Calculated properties

Within LAK on r2SCAN geometries, an In atom (bonded to 6 O; 3.52 Å from the defect) at interstitial H (charge -1; as H on metal; nearest metals Zn at 1.7 Å, Zn at 1.7 Å, Ga at 2.2 Å, In at 2.8 Å and In at 3.0 Å) in amorphous-phase InGaZnO4 (remark: such values missed their lab check, which had only other elements; a learned potential made the glass; usually not the lowest form at this charge; the sign means little, as η is near 1) is found to have a C_Q (e²qQ/h) of ¹¹⁵In of -107 MHz.